DFT results

At the HSE06 hybrid DFT level, W<sub>C</sub> in diamond (carbon) (charge -1, spin 1/2, about D2d symmetry, nucleus: C with 3 C at 1.50 Å and 1 W at 1.86 Å, 1.86 Å from the atom with the most spin, mean of 4 alike) shows a principal ¹³C hyperfine coupling constant of smallest magnitude of -13.3 MHz, an A(¹³C) principal value (second largest in magnitude) of -14.8 MHz, a ¹³C hyperfine principal value A<sub>zz</sub> (largest in magnitude) of -15.2 MHz and a core contribution to A<sub>iso</sub>(¹³C) of 2.65 MHz.